compound	case	functional	maximal displacement magnitude among host atoms [angstrom]	deformation energy E_def of the host lattice [eV]
surface-bound P atom on a slab of NiAl(110) with Al and Ni in the top layer	lowest-energy site at a coverage of 1.4 P/nm²	rev-vdW-DF2	0.27	0.29